When zeta-Ta4C3 is calculated with r2SCAN, the volume is 12.3 Å³ per atom.

When intermetallic TiCo4Cu (F-43m) is calculated with SevenNet-l3i5 (machine-learned potential) (remark: without LO-TO splitting), the highest zone-center phonon frequency is 401 cm⁻¹.

When CuAs2O6 (P-1) (-2.4% uniaxial strain along [010]) is calculated with CAM-B3LYP, the theoretical band gap is 7.15 eV.

We ran MACE-MPA-0 (machine-learned potential) on intermetallic Ni3PdSn3 (Cm) and found that its volume is 17.0 Å³ per atom.

When Co3AgCu3 (I4mm) is calculated with v2-sregTM, the net magnetic moment is 0.73 μB per atom.

When bismuth iron fluoride (BiFe2F9) (P321) is calculated with r2SCAN (remark: not the ground state), the volume is 13.8 Å³ per atom.

We ran HSE06 on Zr2FeIr2CoAl2 (P-4m2) (on the lattice of Ti2FeIr2CoAl2) and found that its theoretical band gap is 0.00 eV.

We ran HSE06 on cesium indium fluoride (Cs3InF6) (Fm-3m) and found that its formation energy is -2.82 eV per atom.

We ran PET-OMat-S (machine-learned potential) on strontium iron iridium germanide (Sr2FeIr4Ge3) (P-4m2) (-1.5% uniaxial strain along [110]) and found that its volume is 18.8 Å³ per atom.

We ran PBEsol on Ag2BrI (P4/mmm) and found that its bulk modulus is 50 GPa.

We ran r²SCAN+SOC on Nb3AlN2 (P63/mmc) (-2% biaxial strain in the (0001) plane) and found that its density of states within about 0.4 eV of the Fermi level is 0.599 states/eV per atom, its energy relative to the unstrained cell is 4.342 meV/atom and its mean in-plane stress, positive in tension is 2.168 GPa.

We ran MACE-MPA-0 (machine-learned potential) on intermetallic Fe6Co (R-3m) and found that its bulk modulus is 213 GPa.

When cesium platinum fluoride (CsPtF6) (R-3m) is calculated with WC, the volume is 16.8 Å³ per atom.

We ran PBEsol on intermetallic MnPd (P4/mmm) (+2% biaxial strain in the (001) plane) (remark: not the ground state) and found that its net magnetic moment is 2.20 μB per atom.

When tantalum molybdenum carbide (Ta4Mo2C3) (P3m1) is calculated with PET-OMat-S (machine-learned potential), the formation energy is -0.48 eV per atom.

When Hf4S6SeTe (P3m1) is calculated with MACE-MPA-0 (machine-learned potential) (remark: doubtful: it includes the strain energy of another functional's geometry), the formation energy is -1.45 eV per atom.

When hafnium platinum silicide (Hf2PtSi2) (Immm) is calculated with PBEsol (remark: without LO-TO splitting), the highest zone-center phonon frequency is 485 cm⁻¹.

We ran MN15 on Ti2SnPtS8 (P3m1) (-0.8% biaxial strain in the (0001) plane) (remark: doubtful: the k-points may have missed a band edge, or a crossing of bands) and found that its theoretical band gap is 2.56 eV.

We ran DD-r²SCANH on gallium aluminum selenide (GaAlSe2) (P-6m2) (-2% biaxial strain in the (0001) plane) and found that its theoretical band gap is 2.40 eV.

We ran r2SCAN on Co2AlInO8 (P-1) (on the lattice of Ir2AlInO8) and found that its net magnetic moment is 0.33 μB per atom.

When GeBi4STe6 (P-3m1) is calculated with LDA, the hole mass (harmonic mean over directions) is 0.170 m_e.

We ran optB86b-vdW on Sr2InAg4Ga3 (P-4m2) and found that its theoretical band gap is 0.00 eV.

When intermetallic Ti2MnIn (P4/mmm) (at 2 GPa) is calculated with MS2, the volume is 15.5 Å³ per atom.

When AgSn2Se3 (Immm) (-1% biaxial strain in the (001) plane) is calculated with TPSS, the density of states within about 0.2 eV of the Fermi level is 0.344 states/eV per atom.